DFT results

GdPSe3S (space group P-1); HSE; calculated band gap: 2.19 eV
Mg8Au3Sn2 (space group Cmmm); r²SCAN; absorption of a small sphere in water (400 to 700 nm): 15 μm²/μm³; absorption of a small sphere in water (700 to 1350 nm): 5.4 μm²/μm³
ScBr3 (space group R-3); r2SCAN+rVV10 shifted to the HSE06 gap; refractive index at long wavelengths: 1.99; electronic permittivity: 3.97; refractive index at 589 nm: 2.06; birefringence at long wavelengths: 0.042; birefringence at 589 nm: 0.051; Abbe number: 19
La2NiPt3Sb4 (space group P-4m2); r²SCAN; mean Bader basin volume (La): 22.9 Å³; mean Bader basin volume (Ni): 16.1 Å³; mean Bader basin volume (Pt): 24.5 Å³; mean Bader basin volume (Sb): 22.4 Å³
TmBi2O4Cl (space group P4/mmm); r²SCAN; nearest neighbours (Bi–O): 2.22 Å; nearest neighbours (Tm–O): 2.34 Å; nearest neighbours (Bi–Cl): 3.37 Å
K2Ag2PuTe4 (space group C2/m); r2SCAN+rVV10; band centre from the valence band top (filled shells, Pu 5f): -1.40 eV; electrons per atom (filled shells, Te 5s): 1.7; band centre from the valence band top (filled shells, Te 5s): -10.66 eV; electrons per atom (filled shells, Te 5p): 4.7; band centre from the valence band top (filled shells, Te 5p): -2.06 eV
LiMn3Ti2O10 (space group P1); r2SCAN+U; electron effective mass: 12.00 electron masses
Ba4MgPu3O12 (space group C2/m); r2SCAN+U; volume: 15.9 Å³ per atom